Calculated properties

* Y₈SiAs₄S₃ [R-3m], neutral V(As) defect (site 1 of 2), calculated in a cell of 32 atoms: HSE06 DOS near EF (about ±0.4 eV) 0.255 states/eV per atom
* CsHIF₇ [P-1], (010) slab, 15.5 Å slab: r2SCAN vertical distance between the film's topmost and bottommost nuclei 14.66 Å, shortest interatomic distance d_min 1.003 Å
* Al₈CuCoRu₆ [P4/mmm], neutral V(Ru) defect (site 4 of 4), calculated in a cell of 32 atoms: PBEsol (remark: doubtful) DOS near EF (about ±0.4 eV) 0.565 states/eV per atom
* BiScS₃ [P2₁/m], (100) slab, 12.2 Å slab: PBEsol electron affinity 5.8 eV